1. CsCl-type CaPd [Pm-3m]: DFT (PBEsol) density of states within about 0.2 eV of the Fermi level 0.386 states/eV per atom, mean Fermi velocity 6.427 10⁵ m/s, shear modulus (Hill average) 20.95 GPa, Young's modulus (Hill average) 56.58 GPa, elastic constant C11 79.10 GPa, elastic constant C12 54.82 GPa
2. IrRhCu6 [P-6m2]: DFT (PBE) density of states within about 0.2 eV of the Fermi level 0.908 states/eV per atom
3. shandite Ni3Sn2S2: DFT-LDA density of states within about 0.2 eV of the Fermi level 0.512 states/eV per atom
4. rutile-type IrO2, (100) in-plane biaxial strain of -1.5%: DFT (PBEsol) density of states within about 0.2 eV of the Fermi level 0.469 states/eV per atom, Drude plasma energy (mean over directions) 3.980 eV, resistivity times mean free path, ρλ (mean over directions) 11.72 10⁻¹⁶ Ω m², energy relative to the unstrained cell 5.127 meV/atom, mean in-plane stress, positive in tension -5.198 GPa
5. NbC [Pm-3m]: DFT (PBEsol) density of states within about 0.2 eV of the Fermi level 1.036 states/eV per atom, elastic constant C11 297.2 GPa, elastic constant C12 182.2 GPa, elastic constant C44 -1.60 GPa
6. Sc3In [Pm-3m]: revPBE density of states within about 0.2 eV of the Fermi level 1.884 states/eV per atom, mean Fermi velocity 1.771 10⁵ m/s
7. omega-Ti, +1% strain along [1-100], no Poisson relaxation: DFT-LDA density of states within about 0.2 eV of the Fermi level 0.988 states/eV per atom, mean Fermi velocity 2.368 10⁵ m/s, energy relative to the unstrained cell 0.547 meV/atom, uniaxial stress, positive in tension 1.993 GPa
8. WRu2Al [Fm-3m]: DFT-LDA (remark: doubtful: the average over energy may be far from the value at the Fermi level itself, and can even change the other way) density of states within about 0.2 eV of the Fermi level 1.118 states/eV per atom
9. TiH2 [P4_2/mnm]: TPSS density of states within about 0.2 eV of the Fermi level 0.332 states/eV per atom
10. B2 ScPt: r2SCAN meta-GGA density of states within about 0.2 eV of the Fermi level 0.533 states/eV per atom, mean Fermi velocity 8.071 10⁵ m/s, Drude plasma energy (mean over directions) 7.461 eV, resistivity times mean free path, ρλ (mean over directions) 7.508 10⁻¹⁶ Ω m²
11. B20 PtAl, at 7.5 GPa: DFT (PBEsol) density of states within about 0.2 eV of the Fermi level 0.192 states/eV per atom, shear modulus (Hill average) 91.78 GPa, Young's modulus (Hill average) 244.0 GPa, elastic constant C11 371.8 GPa, elastic constant C12 171.9 GPa, elastic constant C44 86.70 GPa
12. ZrTiC [R3m]: DFT (PBE) density of states within about 0.2 eV of the Fermi level 0.569 states/eV per atom, mean Fermi velocity 3.162 10⁵ m/s
13. Li2CuSn [F-43m]: r2SCAN meta-GGA density of states within about 0.2 eV of the Fermi level 0.252 states/eV per atom, mean Fermi velocity 10.23 10⁵ m/s, shear modulus (Hill average) 37.24 GPa, Young's modulus (Hill average) 91.62 GPa, elastic constant C11 81.63 GPa, elastic constant C12 44.09 GPa
14. TiNbCu2 [P-6m2]: DFT (PBE) density of states within about 0.2 eV of the Fermi level 1.066 states/eV per atom
15. RuAgRh2 [P3m1], on the lattice of RuAgCu2: vdW-DF2 density of states within about 0.2 eV of the Fermi level 1.520 states/eV per atom, mean Fermi velocity 2.753 10⁵ m/s
16. face-centered cubic Au: DFT-LDA density of states within about 0.2 eV of the Fermi level 0.279 states/eV per atom, mean Fermi velocity 13.46 10⁵ m/s